compound & method & nearest Al neighbor distance in the transition-state geometry of the most favorable hop [Å] & transition-state height above the clean surface's topmost atom, for the lowest-barrier hop [Å] & unsigned Hirshfeld spin moment of the adatom in the transition state for the easiest hop [Bohr magnetons] \\
\hline
a single Al adatom on Al(110) & r2SCAN+rVV10 & 2.55 & 1.45 & 0.00 \\